r2SCAN+rVV10 run on cubic RhPS [P213, No. 198] finished: volume = 15 Å³ per atom
DFT (r2SCAN) run on cubic HgEu3O [Pm-3m, No. 221] finished: volume = 25 Å³ per atom
r2SCAN+rVV10 run on hexagonal HfLa3Sb5 [P63/mcm, No. 193] finished: volume = 28 Å³ per atom
DFT (r2SCAN) run on tetragonal ZnSr2TeO6 [I4/m, No. 87] finished: volume = 13 Å³ per atom
r2SCAN+rVV10 run on tetragonal GaKTe2 [I-42d, No. 122] finished: volume = 35 Å³ per atom
DFT (r2SCAN) run on hexagonal Pb3La5 [P63/mcm, No. 193] finished: volume = 36 Å³ per atom
DFT (r2SCAN) run on monoclinic PtIrLa3 [C2/m, No. 12] finished: volume = 31 Å³ per atom
DFT (r2SCAN) run on antiperovskite InY3C finished: volume = 24 Å³ per atom
r2SCAN+U run on Ni7CoTa16O48 [C2/m] finished: volume = 11 Å³ per atom
DFT (r2SCAN) run on tetragonal Ni2TbGe2 [I4/mmm, No. 139] finished: volume = 16 Å³ per atom
HSE06+D3 run on Ag2BeSiS4 [I-4] finished: volume = 18 Å³ per atom
DFT (r2SCAN) run on tetragonal W54C [P4/mmm, No. 123], spin-restricted finished: volume = 16 Å³ per atom
r2SCAN+rVV10 run on ZnRe2O8 [P-3m1] finished: volume = 15 Å³ per atom
DFT (r2SCAN) run on orthorhombic Ga3Ca3Si2 [Cmcm, No. 63] finished: volume = 23 Å³ per atom
r2SCAN+rVV10 run on rhombohedral Sn3Ag4Se8 [R-3m, No. 166] finished: volume = 25 Å³ per atom
DFT (r2SCAN) run on hexagonal CsC8 [P6/mmm, No. 191] finished: volume = 14 Å³ per atom